Calculated properties

At the r2SCAN+U level, F₅Li₂V (C2/c, no. 15) shows a Pugh ratio (K/G) of 2.02, a longitudinal sound velocity of 5.61 km s⁻¹, a shear wave velocity of 3.06 km s⁻¹, a mean sound velocity vm of 3.42 km s⁻¹, a θ_Debye of 466 K and a minimum lattice contribution to the thermal conductivity of 1.4 W m⁻¹ K⁻¹.
At the r2SCAN level, Ge₂LaMn₂ (I4/mmm, no. 139) shows a magnetic moment of 0.00 μB/atom. Experiment gives it a saturation moment per atom of 0.6 μB (ThCr2Si2 type, powder, 4.2 K, at 20 kOe, Faraday method).
At the HSE06 level, InPaSe₄Tl₂ (P2/m, no. 10) shows a calculated Eg of 0.00 eV.
At the r2SCAN+rVV10 level, Cl₂H₁₂N₄Pt (I4/mmm, no. 139) shows a shortest N–H distance of 1.02 angstrom, a shortest Pt–N distance of 2.05 angstrom and a shortest H–Cl distance of 2.32 angstrom.